Al4 Ga1 Zn3 (R-3m)
functional: r2SCAN+D3(BJ)
remark: doubtful: it includes the strain energy of another functional's geometry
energy of mixing from Zn3Ga5 and Zn3Al5 in the R-3m structure: -0.173 meV/atom

Al1 Ga4 Zn3 (R-3m)
functional: HSE06
remark: doubtful: the cell and its end members may not have kept one structure
energy of mixing from Zn3Ga5 and Zn3Al5 in the R-3m structure: 20.78 meV/atom

Al3 Ga2 Zn3 (R-3m)
functional: WC
remark: doubtful: the cell and its end members may not have kept one structure
energy of mixing from Zn3Ga5 and Zn3Al5 in the R-3m structure: 6.159 meV/atom